1. CaMgZn4As4 (space group P2/m), Na substituting for Ca, 1 in 4: PET-MAD-S 1.6 (machine-learned potential) energy of substitution 1.65 eV
2. tetragonal ordered K0.4Na0.6Br (space group I4/mmm), Sr_K, 1 in 10: DFT-r2SCAN energy of substitution 0.99 eV